First-principles data

BiInTe (space group Pnma, no. 62) by DFT-HSE06 => calculated VBM–CBM gap 0.94 eV
BeZnGe2As4 (space group I-42m, no. 121) by DFT-HSE06 => calculated VBM–CBM gap 0.46 eV
Ga4GeSb2Te (space group I-4, no. 82) by HSE06+D3 => calculated VBM–CBM gap 1.05 eV
MgAl2Te2S2 (space group R-3m, no. 166) by HSE06+D3 => calculated VBM–CBM gap 2.97 eV
Ca2ZnP2 (space group Cmc21) by DFT-HSE06 => calculated VBM–CBM gap 1.69 eV
ZnInPS (space group R3m) by HSE06+D3 => calculated VBM–CBM gap 1.77 eV
RaAg2S2 (space group I41/amd) by DFT-HSE06 => calculated VBM–CBM gap 3.15 eV
double perovskite Ba2YSbO6 by DD-r²SCANH with spin-orbit coupling => calculated VBM–CBM gap 7.01 eV